Calculated properties

At the PET-OMAD-S (machine-learned potential) level, the (010) surface of Zr2N2O (C2/m) (4.3 Å thick) shows a surface energy σ of 1.13 J m-2.